Computed values

Hf6PdCu [I4/mmm]
functional: r2SCAN
interband part of Im ε(ω) at a photon energy of 3 eV: 12
interband part of Im ε(ω) at a photon energy of 5 eV: 9.1